Computed values

Within optPBE-vdW, Fr2Cs3HBr4 (Cm) (remark: doubtful: the cell and its end members may not have kept one structure) is found to have an enthalpy of mixing ΔH_mix from the I4/m end members Fr5HBr4 and Cs5HBr4 of 0.743 meV/atom.